Relaxed structures from a DFT study of Si on C's site at the Si core of the basal 90° Shockley partial in SiC (P63mc)

They can include metastable forms and reference structures, such as a clean host or a free molecule. Learned potentials proposed many of the starting structures, and made any amorphous part.

The defect in the dipole's cell (C447Si449, charge +1, net moment 1 μB), relaxed in r2SCAN:
896
Lattice="19.5527 -20.1928 -1.5565 17.7566 20.1928 1.5522 0 0 12.3107" pbc="T T T"
Si 8.973 -2.384 -0.183
C 8.887 -5.5 -0.063
C 17.589 -17.961 -0.006
Si 19.38 -17.34 -0.003
C 19.46 -15.448 -0.007
Si 15.957 -14.775 -0.009
Si 21.249 -14.826 -0.009
C 15.978 -12.891 -0.01
C 21.285 -12.925 -0.011
Si 14.216 -12.255 -0.012
Si 19.516 -12.288 -0.01
Si 24.853 -12.32 -0.019
C 14.208 -10.387 -0.013
C 19.52 -10.397 -0.01
C 24.863 -10.409 -0.014
Si 12.431 -9.778 -0.017
Si 17.743 -9.762 -0.01
Si 23.079 -9.77 -0.011
Si 28.432 -9.773 -0.017
C 12.411 -7.908 -0.02
C 17.717 -7.871 -0.009
C 23.065 -7.862 -0.008
C 28.438 -7.843 -0.013
Si 8.881 -7.347 -0.037
Si 14.17 -7.276 -0.012
Si 19.485 -7.245 -0.007
Si 24.845 -7.229 -0.009
Si 30.23 -7.215 -0.017
C 14.128 -5.4 -0.007
C 19.431 -5.355 -0.004
C 24.808 -5.326 -0.006
C 30.252 -5.293 -0.019
Si 10.642 -4.882 -0.018
Si 5.406 -4.811 -0.021
Si 15.872 -4.745 -0.003
Si 21.194 -4.717 -0.004
Si 26.59 -4.686 -0.02
Si 32.077 -4.693 -0.008
C 10.651 -3.053 -0.007
C 5.488 -2.926 -0.017
C 15.773 -2.855 0.006
C 21.08 -2.821 0
C 26.517 -2.782 -0.016
C 32.156 -2.787 -0.005
Si 13.987 -2.252 0.007
Si 3.788 -2.239 0.013
Si 19.261 -2.203 0.004
Si 24.654 -2.159 0.01
Si 30.374 -2.104 0.004
C 13.787 -0.365 0.032
C 19.055 -0.317 0.013
C 24.378 -0.267 0.021
C 36.008 -0.302 0.004
C 30.775 -0.218 0.041
C 4.054 -0.347 0.075
Si 5.933 0.242 0.126
Si 11.992 0.23 0.075
Si 9.406 0.204 1.204
C 8.07 -3.026 1.364
C 8.971 2.094 1.415
C 20.237 -17.98 1.539
C 22.123 -15.469 1.532
C 16.814 -15.425 1.53
Si 23.923 -14.857 1.524
Si 18.593 -14.805 1.53
C 13.333 -12.862 1.527
C 18.627 -12.91 1.529
C 23.954 -12.946 1.523
Si 16.864 -12.272 1.529
Si 22.179 -12.303 1.527
C 11.551 -10.398 1.523
C 16.861 -10.392 1.528
C 22.188 -10.404 1.529
C 27.539 -10.419 1.522
Si 9.773 -9.797 1.518
Si 15.087 -9.766 1.527
Si 20.406 -9.767 1.53
Si 25.758 -9.771 1.525
C 9.764 -7.935 1.508
C 15.062 -7.886 1.526
C 20.385 -7.868 1.532
C 25.755 -7.85 1.53
Si 11.528 -7.317 1.525
Si 16.822 -7.253 1.531
Si 22.16 -7.24 1.532
Si 27.541 -7.208 1.529
C 6.254 -5.454 1.516
C 11.507 -5.458 1.53
C 16.77 -5.369 1.535
C 22.11 -5.343 1.535
C 27.537 -5.282 1.533
Si 8.027 -4.874 1.457
Si 13.239 -4.782 1.531
Si 18.523 -4.728 1.537
Si 23.883 -4.704 1.535
Si 29.374 -4.672 1.533
C 2.885 -2.872 1.544
C 13.166 -2.893 1.545
C 18.411 -2.835 1.543
C 23.775 -2.803 1.538
C 29.416 -2.758 1.537
Si 6.37 -2.358 1.528
Si 11.394 -2.308 1.528
Si 27.523 -2.335 1.537
Si 16.608 -2.216 1.548
Si 21.937 -2.191 1.54
Si 33.117 -2.171 1.54
C 21.714 -0.304 1.542
C 33.396 -0.279 1.544
Si 27.561 -0.14 1.539
Si 19.905 0.324 1.546
Si 35.185 0.339 1.548
Si 25.18 0.47 1.541
Si 29.998 0.525 1.541
C 19.741 2.216 1.545
C 24.989 2.319 1.541
C 30.104 2.379 1.541
Si 5.185 2.793 1.547
Si 10.756 2.756 1.518
Si 16.159 2.821 1.55
Si 21.484 2.86 1.542
Si 26.725 2.949 1.54
Si 31.892 2.939 1.542
C 5.251 4.693 1.537
C 10.691 4.658 1.532
C 16.073 4.712 1.544
C 21.407 4.744 1.541
C 26.692 4.82 1.539
C 31.939 4.813 1.542
Si 7.059 5.302 1.51
Si 12.473 5.314 1.541
Si 17.842 5.354 1.543
Si 23.156 5.398 1.54
Si 28.438 5.483 1.54
C 7.079 7.223 1.527
C 12.446 7.225 1.542
C 17.801 7.249 1.543
C 23.124 7.277 1.538
C 28.429 7.34 1.538
Si 10.657 7.848 1.538
Si 16.015 7.869 1.543
Si 21.345 7.885 1.54
Si 26.654 7.928 1.536
C 10.658 9.767 1.542
C 16.007 9.765 1.544
C 21.331 9.763 1.54
C 26.644 9.784 1.532
Si 14.229 10.401 1.544
Si 19.559 10.395 1.543
Si 24.867 10.388 1.535
C 14.248 12.31 1.548
C 19.571 12.286 1.545
C 24.864 12.254 1.533
Si 16.038 12.929 1.548
Si 21.346 12.899 1.542
C 21.386 14.78 1.544
C 11.156 -0.419 1.595
C 1.344 -0.318 1.557
C 16.395 -0.331 1.567
Si 3.153 0.301 1.572
Si 14.572 0.286 1.589
C 3.356 2.192 1.555
C 14.387 2.178 1.554
C 16.09 14.825 1.552
Si 17.888 15.449 1.552
C 17.999 17.346 1.56
Si 16.252 17.995 1.559
C 6.744 -0.523 1.761
C 8.276 -0.526 2.473
Si 8.806 -2.355 2.907
Si 8.881 -7.334 3.043
C 8.876 -5.475 3.02
C 30.774 -0.218 3.042
Si 7.945 2.716 2.974
C 7.957 4.638 3.028
C 17.578 -17.961 3.071
Si 19.373 -17.34 3.074
C 19.456 -15.448 3.071
Si 15.961 -14.77 3.07
Si 21.246 -14.826 3.069
C 15.982 -12.888 3.068
C 21.283 -12.925 3.067
Si 14.215 -12.262 3.068
Si 19.514 -12.288 3.069
Si 24.855 -12.322 3.06
C 14.209 -10.393 3.067
C 19.519 -10.398 3.069
C 24.864 -10.411 3.065
Si 12.434 -9.783 3.062
Si 17.742 -9.764 3.069
Si 23.08 -9.771 3.068
Si 28.432 -9.773 3.063
C 12.417 -7.918 3.058
C 17.717 -7.872 3.07
C 23.066 -7.863 3.07
C 28.438 -7.843 3.069
Si 14.172 -7.277 3.064
Si 19.485 -7.245 3.071
Si 24.845 -7.229 3.07
Si 30.23 -7.215 3.075
C 14.131 -5.402 3.066
C 19.43 -5.355 3.075
C 24.808 -5.326 3.074
C 30.252 -5.293 3.085
Si 5.407 -4.817 3.065
Si 10.615 -4.826 3.05
Si 15.871 -4.744 3.074
Si 21.194 -4.717 3.076
Si 26.59 -4.686 3.087
Si 32.077 -4.693 3.076
C 5.493 -2.94 3.075
C 10.573 -2.933 3.059
C 15.768 -2.852 3.083
C 21.081 -2.822 3.08
C 26.518 -2.782 3.089
C 32.155 -2.787 3.081
Si 3.782 -2.248 3.084
Si 13.978 -2.245 3.089
Si 19.263 -2.203 3.082
Si 24.654 -2.158 3.067
Si 30.374 -2.103 3.072
C 3.97 -0.351 3.115
C 13.7 -0.364 3.144
C 19.062 -0.317 3.083
C 24.377 -0.267 3.06
C 36.014 -0.302 3.093
Si 0.512 0.321 3.104
Si 17.254 0.311 3.092
Si 22.549 0.347 3.072
Si 32.565 0.377 3.065
C 6.07 2.129 3.071
C 11.666 2.12 3.089
C 17.079 2.204 3.085
C 22.379 2.238 3.078
C 32.716 2.27 3.078
Si 2.493 2.829 3.097
Si 13.457 2.782 3.092
Si 18.834 2.841 3.081
Si 24.103 2.911 3.085
Si 34.498 2.88 3.081
Si 29.308 3.05 3.099
C 13.381 4.68 3.082
C 18.748 4.728 3.08
C 24.049 4.784 3.08
C 29.315 4.887 3.08
Si 9.762 5.275 3.066
Si 15.161 5.334 3.084
Si 20.506 5.371 3.078
Si 25.796 5.443 3.074
Si 31.087 5.465 3.082
C 9.76 7.203 3.076
C 15.125 7.238 3.082
C 20.467 7.259 3.078
C 25.777 7.31 3.072
Si 7.979 7.854 3.07
Si 13.335 7.858 3.082
Si 18.686 7.877 3.08
Si 23.998 7.904 3.074
Si 29.316 7.937 3.078
C 13.332 9.766 3.084
C 18.673 9.764 3.081
C 23.985 9.77 3.074
Si 11.553 10.413 3.082
Si 16.899 10.398 3.083
Si 22.211 10.391 3.078
C 11.565 12.34 3.085
C 16.917 12.297 3.086
C 22.216 12.27 3.08
Si 13.363 12.95 3.086
Si 18.698 12.917 3.085
Si 23.988 12.872 3.072
C 18.75 14.807 3.089
C 13.405 14.853 3.09
Si 20.536 15.427 3.086
Si 15.219 15.466 3.091
C 15.324 17.365 3.097
Si 18.909 17.978 3.099
Si 5.765 0.239 3.15
Si 11.822 0.221 3.19
C 27.567 2.427 3.151
Si 27.899 0.658 3.639
Si 8.339 0.213 4.296
C 8.056 -3.005 4.498
Si 30.006 0.561 4.544
C 8.799 2.08 4.505
C 20.23 -17.98 4.613
C 22.121 -15.468 4.607
C 16.81 -15.43 4.609
Si 23.922 -14.855 4.599
Si 18.59 -14.807 4.61
C 13.326 -12.877 4.605
C 18.625 -12.912 4.608
C 23.954 -12.945 4.599
Si 16.861 -12.275 4.609
Si 22.179 -12.302 4.605
C 11.551 -10.399 4.6
C 16.86 -10.393 4.608
C 22.188 -10.403 4.607
C 27.539 -10.42 4.599
Si 9.774 -9.798 4.592
Si 15.086 -9.767 4.606
Si 20.407 -9.766 4.608
Si 25.759 -9.769 4.604
C 9.764 -7.938 4.581
C 15.061 -7.885 4.605
C 20.387 -7.865 4.61
C 25.756 -7.847 4.609
Si 11.527 -7.315 4.588
Si 16.822 -7.253 4.608
Si 22.163 -7.235 4.61
Si 27.542 -7.205 4.612
C 6.255 -5.46 4.598
C 11.505 -5.452 4.583
C 16.768 -5.369 4.612
C 22.116 -5.337 4.614
C 27.531 -5.277 4.623
Si 8.018 -4.865 4.556
Si 13.246 -4.793 4.605
Si 18.522 -4.728 4.614
Si 23.89 -4.69 4.616
Si 29.329 -4.619 4.61
C 2.887 -2.866 4.625
C 13.181 -2.914 4.617
C 18.409 -2.835 4.618
C 23.794 -2.783 4.621
C 29.322 -2.627 4.61
Si 11.414 -2.361 4.629
Si 6.374 -2.299 4.611
Si 16.609 -2.216 4.621
Si 21.942 -2.183 4.619
Si 33.117 -2.172 4.614
Si 27.368 -2.096 4.637
C 16.408 -0.331 4.628
C 21.71 -0.298 4.612
C 33.354 -0.276 4.618
Si 14.597 0.288 4.644
Si 19.899 0.326 4.619
Si 35.161 0.341 4.625
Si 25.091 0.387 4.639
C 3.369 2.186 4.639
C 14.403 2.181 4.625
C 19.732 2.217 4.619
C 24.97 2.287 4.629
C 30.164 2.413 4.623
Si 10.687 2.683 4.601
Si 5.205 2.778 4.631
Si 16.166 2.824 4.623
Si 21.474 2.861 4.616
Si 26.664 3.022 4.647
Si 31.914 2.957 4.623
C 10.658 4.617 4.612
C 5.258 4.683 4.618
C 16.077 4.713 4.621
C 21.403 4.746 4.615
C 31.951 4.824 4.619
C 26.664 4.866 4.631
Si 7.066 5.288 4.59
Si 12.456 5.293 4.618
Si 17.845 5.355 4.619
Si 23.148 5.413 4.61
Si 28.432 5.475 4.625
C 7.081 7.215 4.605
C 12.438 7.214 4.619
C 17.803 7.25 4.619
C 23.121 7.287 4.612
C 28.43 7.334 4.619
Si 10.655 7.849 4.615
Si 16.016 7.869 4.62
Si 21.342 7.889 4.616
Si 26.652 7.926 4.612
C 10.658 9.768 4.619
C 16.008 9.765 4.621
C 21.328 9.766 4.617
C 26.644 9.783 4.607
Si 14.23 10.403 4.622
Si 19.557 10.396 4.62
Si 24.867 10.39 4.612
C 14.249 12.311 4.624
C 19.569 12.286 4.623
C 24.865 12.259 4.61
Si 16.039 12.93 4.625
Si 21.344 12.899 4.62
C 16.091 14.825 4.629
C 21.385 14.779 4.623
Si 17.889 15.45 4.629
C 18.001 17.348 4.637
Si 16.253 17.995 4.637
C 6.593 -0.403 4.691
C 1.357 -0.318 4.653
Si 3.18 0.296 4.674
C 11.026 -0.532 4.839
C 26.837 -0.257 4.789
C 9.483 -0.553 5.516
Si 8.973 -2.384 5.972
C 17.58 -17.964 6.15
C 19.457 -15.45 6.148
Si 15.946 -14.788 6.146
Si 21.247 -14.827 6.147
C 15.972 -12.9 6.145
C 21.284 -12.926 6.145
Si 14.21 -12.266 6.144
Si 19.515 -12.289 6.146
Si 24.853 -12.319 6.137
C 14.205 -10.394 6.142
C 19.52 -10.398 6.146
C 24.863 -10.408 6.142
Si 12.431 -9.779 6.138
Si 17.743 -9.763 6.146
Si 23.082 -9.766 6.145
Si 28.434 -9.775 6.139
C 12.411 -7.908 6.135
C 17.717 -7.871 6.147
C 23.071 -7.855 6.148
C 28.442 -7.848 6.144
Si 8.881 -7.347 6.118
Si 14.17 -7.275 6.143
Si 19.485 -7.244 6.149
Si 24.852 -7.217 6.148
Si 30.231 -7.215 6.138
C 8.887 -5.5 6.092
C 14.128 -5.4 6.148
C 30.254 -5.292 6.135
Si 10.642 -4.882 6.137
Si 5.406 -4.811 6.135
Si 32.076 -4.692 6.146
C 10.651 -3.053 6.149
C 5.488 -2.926 6.139
C 32.156 -2.785 6.144
Si 30.376 -2.109 6.136
C 30.682 -0.216 6.12
Si 32.511 0.377 6.144
C 11.694 2.121 6.144
Si 7.956 2.72 6.093
Si 24.063 2.941 6.147
C 7.961 4.641 6.127
C 24.032 4.809 6.146
Si 9.762 5.278 6.146
Si 7.979 7.854 6.147
Si 19.374 -17.343 6.152
C 19.43 -5.354 6.152
C 24.821 -5.305 6.154
Si 15.872 -4.745 6.152
Si 21.192 -4.714 6.152
Si 26.61 -4.648 6.173
C 15.773 -2.854 6.161
C 21.075 -2.818 6.154
C 26.555 -2.715 6.21
Si 13.988 -2.251 6.162
Si 3.788 -2.239 6.169
Si 19.258 -2.2 6.157
Si 24.641 -2.133 6.183
C 13.788 -0.364 6.187
C 4.054 -0.347 6.232
C 19.05 -0.315 6.16
C 24.282 -0.26 6.182
C 35.991 -0.301 6.167
Si 11.993 0.23 6.23
Si 0.492 0.323 6.178
Si 17.24 0.311 6.171
Si 22.505 0.348 6.169
C 6.101 2.138 6.187
C 17.074 2.204 6.165
C 22.353 2.243 6.157
C 32.71 2.263 6.16
C 27.518 2.383 6.179
Si 2.487 2.831 6.171
Si 13.47 2.794 6.156
Si 18.83 2.84 6.161
Si 34.492 2.874 6.164
Si 29.283 2.976 6.165
C 13.387 4.687 6.157
C 18.747 4.728 6.158
C 29.299 4.839 6.161
Si 15.165 5.337 6.158
Si 20.505 5.372 6.156
Si 31.073 5.442 6.158
Si 25.775 5.475 6.155
C 9.761 7.206 6.153
C 15.127 7.239 6.159
C 20.467 7.26 6.156
C 25.768 7.331 6.153
Si 13.337 7.857 6.157
Si 18.685 7.877 6.158
Si 23.991 7.913 6.153
Si 29.315 7.936 6.156
C 13.335 9.764 6.159
C 18.672 9.764 6.159
C 23.981 9.776 6.152
Si 11.555 10.409 6.159
Si 16.898 10.399 6.161
Si 22.209 10.393 6.156
C 11.572 12.329 6.162
C 16.916 12.298 6.164
C 22.215 12.272 6.157
Si 13.366 12.947 6.164
Si 18.698 12.918 6.163
Si 23.989 12.869 6.151
C 18.749 14.809 6.167
C 13.41 14.851 6.167
Si 20.536 15.43 6.165
Si 15.219 15.467 6.168
C 15.324 17.367 6.172
Si 18.91 17.979 6.181
Si 5.933 0.241 6.282
Si 27.219 0.563 6.395
Si 9.407 0.204 7.36
C 8.07 -3.026 7.519
Si 8.027 -4.874 7.613
C 8.971 2.094 7.571
C 20.234 -17.981 7.693
C 22.122 -15.47 7.687
C 16.809 -15.429 7.684
Si 23.923 -14.857 7.679
Si 18.59 -14.807 7.685
C 13.326 -12.877 7.682
C 18.625 -12.912 7.684
C 23.954 -12.946 7.678
Si 16.861 -12.275 7.682
Si 22.18 -12.301 7.682
C 11.551 -10.398 7.677
C 16.86 -10.394 7.682
C 22.189 -10.401 7.684
C 27.539 -10.42 7.677
Si 9.773 -9.797 7.674
Si 15.086 -9.767 7.68
Si 20.407 -9.765 7.685
Si 25.759 -9.768 7.681
C 9.764 -7.935 7.664
C 15.062 -7.887 7.681
C 20.387 -7.866 7.687
C 25.759 -7.845 7.685
Si 11.528 -7.317 7.68
Si 16.822 -7.253 7.685
Si 22.162 -7.235 7.687
Si 27.547 -7.208 7.684
C 6.254 -5.454 7.671
C 11.507 -5.458 7.685
C 16.769 -5.368 7.69
C 22.111 -5.339 7.69
C 27.553 -5.286 7.688
Si 13.239 -4.782 7.687
Si 18.522 -4.726 7.692
Si 23.882 -4.692 7.69
Si 29.379 -4.668 7.689
C 2.883 -2.871 7.7
C 13.167 -2.892 7.7
C 18.41 -2.832 7.698
C 23.761 -2.797 7.693
C 29.447 -2.764 7.692
Si 6.371 -2.358 7.684
Si 11.395 -2.308 7.684
Si 16.608 -2.215 7.703
Si 21.925 -2.181 7.695
Si 33.101 -2.173 7.695
Si 27.649 -2.132 7.692
C 1.341 -0.318 7.713
C 16.397 -0.329 7.722
C 21.671 -0.298 7.697
C 28.197 -0.269 7.695
C 33.32 -0.275 7.699
Si 3.151 0.301 7.727
Si 14.573 0.286 7.744
Si 19.883 0.326 7.701
Si 35.146 0.34 7.704
Si 29.923 0.41 7.696
Si 25.086 0.552 7.697
C 3.354 2.191 7.71
C 14.388 2.178 7.709
C 19.727 2.219 7.7
C 30.091 2.293 7.696
C 24.912 2.406 7.696
Si 5.185 2.793 7.703
Si 10.757 2.756 7.673
Si 16.16 2.821 7.705
Si 21.468 2.865 7.698
Si 31.868 2.904 7.698
Si 26.647 3.051 7.695
C 5.251 4.692 7.693
C 10.692 4.658 7.688
C 16.074 4.712 7.7
C 21.399 4.749 7.697
C 31.925 4.787 7.697
C 26.663 4.886 7.694
Si 7.059 5.302 7.665
Si 12.473 5.313 7.696
Si 17.844 5.354 7.699
Si 23.145 5.411 7.695
Si 28.432 5.476 7.695
C 7.078 7.223 7.683
C 12.447 7.224 7.697
C 17.802 7.249 7.698
C 23.12 7.288 7.694
C 28.43 7.336 7.693
Si 10.657 7.848 7.694
Si 16.016 7.869 7.699
Si 21.341 7.889 7.696
Si 26.652 7.933 7.691
C 10.66 9.766 7.697
C 16.007 9.765 7.7
C 21.328 9.766 7.696
C 26.645 9.788 7.687
Si 14.229 10.401 7.7
Si 19.557 10.397 7.698
Si 24.865 10.39 7.691
C 14.248 12.311 7.703
C 19.57 12.287 7.701
C 24.864 12.255 7.689
Si 16.038 12.93 7.703
Si 21.345 12.9 7.697
C 16.089 14.827 7.708
C 21.386 14.781 7.7
Si 17.887 15.45 7.707
C 17.995 17.348 7.715
Si 16.245 17.995 7.715
C 11.157 -0.419 7.751
C 6.745 -0.523 7.916
C 8.276 -0.526 8.629
Si 27.217 0.562 8.993
Si 8.806 -2.355 9.062
Si 7.945 2.716 9.129
C 17.578 -17.961 9.226
Si 19.373 -17.34 9.229
C 19.456 -15.448 9.225
Si 15.961 -14.77 9.223
Si 21.246 -14.825 9.223
C 15.982 -12.888 9.223
C 21.283 -12.924 9.221
Si 14.215 -12.262 9.219
Si 19.514 -12.288 9.222
Si 24.856 -12.321 9.214
C 14.209 -10.393 9.218
C 19.519 -10.397 9.223
C 24.865 -10.41 9.219
Si 12.434 -9.783 9.216
Si 17.742 -9.763 9.222
Si 23.082 -9.767 9.222
Si 28.434 -9.774 9.217
C 12.417 -7.918 9.213
C 17.717 -7.872 9.224
C 23.071 -7.856 9.225
C 28.442 -7.848 9.222
Si 8.881 -7.334 9.199
Si 14.172 -7.276 9.218
Si 19.485 -7.244 9.226
Si 24.852 -7.217 9.224
Si 30.231 -7.215 9.231
C 8.876 -5.475 9.175
C 14.131 -5.401 9.221
C 19.43 -5.354 9.23
C 24.821 -5.305 9.224
C 30.254 -5.292 9.242
Si 5.407 -4.817 9.221
Si 10.616 -4.826 9.205
Si 15.871 -4.743 9.229
Si 21.192 -4.714 9.23
Si 32.076 -4.692 9.233
Si 26.61 -4.648 9.205
C 5.493 -2.94 9.23
C 10.573 -2.933 9.214
C 15.769 -2.851 9.239
C 21.076 -2.819 9.237
C 32.156 -2.785 9.244
C 26.555 -2.714 9.174
Si 3.782 -2.249 9.239
Si 13.978 -2.245 9.245
Si 19.26 -2.2 9.239
Si 24.641 -2.133 9.204
C 19.057 -0.315 9.247
C 24.28 -0.26 9.21
C 35.998 -0.301 9.241
Si 22.504 0.348 9.227
C 6.07 2.128 9.225
C 11.667 2.12 9.244
C 17.078 2.204 9.244
C 22.352 2.243 9.239
C 32.71 2.264 9.236
C 27.518 2.383 9.211
Si 13.458 2.782 9.248
Si 18.832 2.842 9.241
Si 24.062 2.941 9.245
Si 34.491 2.874 9.237
Si 29.283 2.976 9.227
C 7.957 4.638 9.183
C 13.382 4.68 9.238
C 18.748 4.728 9.239
C 24.031 4.809 9.244
C 29.299 4.839 9.229
Si 9.762 5.275 9.222
Si 15.161 5.334 9.239
Si 20.506 5.372 9.238
Si 31.073 5.442 9.235
Si 25.775 5.475 9.233
C 9.76 7.203 9.231
C 15.125 7.238 9.238
C 20.468 7.261 9.236
C 25.768 7.331 9.23
Si 7.979 7.853 9.225
Si 13.336 7.858 9.238
Si 18.686 7.878 9.237
Si 23.991 7.912 9.233
Si 29.315 7.936 9.231
C 13.333 9.766 9.239
C 18.673 9.765 9.237
C 23.981 9.776 9.231
Si 11.554 10.413 9.237
Si 16.898 10.399 9.239
Si 22.209 10.394 9.234
C 11.567 12.341 9.24
C 16.916 12.298 9.241
C 22.214 12.272 9.235
Si 18.697 12.918 9.241
Si 23.988 12.872 9.228
Si 13.363 12.951 9.242
C 18.749 14.809 9.244
C 13.403 14.855 9.245
Si 20.536 15.428 9.242
Si 15.215 15.469 9.247
Si 30.375 -2.109 9.251
C 3.971 -0.351 9.269
C 13.702 -0.364 9.3
C 30.681 -0.216 9.273
Si 5.766 0.239 9.305
Si 11.822 0.221 9.346
Si 0.504 0.321 9.255
Si 17.252 0.311 9.252
Si 32.51 0.378 9.252
Si 2.491 2.828 9.252
C 15.313 17.371 9.252
Si 18.906 17.979 9.255
Si 8.34 0.213 10.451
C 26.837 -0.257 10.6
Si 9.774 -9.798 10.748
C 9.765 -7.938 10.737
Si 11.527 -7.315 10.743
C 11.505 -5.452 10.738
Si 8.018 -4.865 10.712
C 8.056 -3.005 10.653
Si 27.367 -2.096 10.748
C 8.799 2.08 10.66
Si 26.664 3.022 10.743
Si 7.066 5.288 10.745
C 20.233 -17.979 10.767
C 22.122 -15.467 10.761
C 16.814 -15.425 10.764
Si 23.922 -14.855 10.754
Si 18.593 -14.805 10.765
C 13.333 -12.862 10.76
C 18.627 -12.91 10.763
C 23.954 -12.945 10.753
Si 16.863 -12.272 10.762
Si 22.179 -12.302 10.759
C 11.551 -10.399 10.755
C 16.861 -10.391 10.762
C 22.188 -10.403 10.76
C 27.538 -10.42 10.754
Si 15.086 -9.765 10.758
Si 20.407 -9.765 10.762
Si 25.758 -9.769 10.758
C 15.061 -7.884 10.759
C 20.387 -7.865 10.764
C 25.756 -7.847 10.761
Si 16.822 -7.253 10.763
Si 22.163 -7.235 10.764
Si 27.542 -7.205 10.756
C 6.255 -5.46 10.753
C 16.768 -5.369 10.767
C 22.115 -5.337 10.766
C 27.531 -5.277 10.754
Si 13.246 -4.793 10.761
Si 18.522 -4.728 10.77
Si 23.89 -4.69 10.764
Si 29.329 -4.619 10.768
C 2.887 -2.866 10.779
C 13.181 -2.914 10.772
C 18.409 -2.835 10.776
C 23.794 -2.783 10.766
C 29.321 -2.627 10.775
Si 11.414 -2.361 10.784
Si 6.374 -2.299 10.766
Si 16.609 -2.216 10.778
Si 21.942 -2.183 10.772
Si 33.117 -2.172 10.775
C 6.593 -0.403 10.846
C 1.358 -0.318 10.802
C 16.408 -0.331 10.787
C 21.71 -0.298 10.786
C 33.354 -0.276 10.778
Si 3.18 0.296 10.827
Si 14.597 0.288 10.801
Si 19.899 0.326 10.787
Si 35.161 0.341 10.779
Si 25.091 0.387 10.752
Si 30.007 0.561 10.849
C 3.369 2.186 10.794
C 14.403 2.181 10.782
C 19.732 2.217 10.783
C 24.97 2.287 10.762
C 30.164 2.413 10.77
Si 10.687 2.683 10.757
Si 5.205 2.778 10.786
Si 16.166 2.824 10.781
Si 21.474 2.861 10.781
Si 31.914 2.957 10.772
C 10.658 4.617 10.767
C 5.258 4.683 10.773
C 16.077 4.713 10.777
C 21.403 4.746 10.779
C 31.951 4.824 10.775
C 26.664 4.865 10.757
Si 12.456 5.293 10.773
Si 17.845 5.356 10.777
Si 23.148 5.413 10.78
Si 28.432 5.474 10.765
C 7.081 7.215 10.76
C 12.439 7.213 10.774
C 17.803 7.25 10.776
C 23.121 7.287 10.776
C 28.429 7.334 10.767
Si 10.655 7.848 10.771
Si 16.016 7.869 10.776
Si 21.342 7.889 10.775
Si 26.652 7.926 10.77
C 10.659 9.767 10.774
C 16.008 9.765 10.777
C 21.328 9.766 10.774
C 26.644 9.783 10.766
Si 14.23 10.403 10.777
Si 19.557 10.396 10.776
Si 24.867 10.39 10.768
C 14.248 12.312 10.779
C 19.569 12.286 10.778
C 24.865 12.259 10.766
Si 16.038 12.931 10.78
Si 21.344 12.899 10.776
C 16.089 14.827 10.784
C 21.385 14.779 10.778
Si 17.888 15.451 10.784
C 17.996 17.35 10.792
Si 16.247 17.995 10.792
C 11.026 -0.532 10.995
C 9.483 -0.553 11.671
Si 27.899 0.658 11.751
C 27.567 2.427 12.239
Si 7.956 2.72 12.248
Si 0.501 0.323 12.329
Si 17.242 0.31 12.331
Si 22.55 0.347 12.324
Si 32.566 0.376 12.332
C 6.101 2.138 12.342
C 11.693 2.121 12.3
C 17.075 2.203 12.323
C 22.38 2.238 12.317
C 32.716 2.27 12.318
Si 2.489 2.831 12.326
Si 13.469 2.794 12.312
Si 18.832 2.84 12.32
Si 24.103 2.911 12.307
Si 34.499 2.879 12.32
Si 29.308 3.05 12.293
C 7.961 4.641 12.283
C 13.386 4.687 12.313
C 18.747 4.727 12.317
C 24.049 4.784 12.311
C 29.315 4.887 12.311
Si 9.762 5.278 12.301
Si 15.164 5.337 12.314
Si 20.506 5.371 12.315
Si 25.796 5.443 12.314
Si 31.087 5.464 12.311
C 9.761 7.206 12.308
C 15.127 7.239 12.314
C 20.467 7.259 12.314
C 25.777 7.31 12.312
Si 7.979 7.854 12.302
Si 13.336 7.857 12.312
Si 18.685 7.877 12.315
Si 23.998 7.905 12.312
Si 29.316 7.936 12.309
C 13.334 9.764 12.314
C 18.673 9.764 12.315
C 23.985 9.77 12.308
Si 11.555 10.409 12.314
Si 16.898 10.399 12.316
Si 22.211 10.39 12.312
C 11.571 12.329 12.318
C 16.916 12.298 12.319
C 22.216 12.27 12.313
Si 13.366 12.947 12.32
Si 18.698 12.918 12.318
Si 23.989 12.869 12.307
C 18.749 14.809 12.321
C 13.41 14.851 12.324
Si 20.536 15.43 12.32
Si 15.219 15.467 12.325
C 15.324 17.367 12.331
Si 18.91 17.979 12.334
